Calculated properties

- LiZr3Te6 (space group P-3m1): r²SCAN incompressibility 26 GPa
- monoclinic Ag₂HgSnTe₂S₂ (space group C2, No. 5): r²SCAN+rVV10 shear modulus 13 GPa, Young's modulus 35 GPa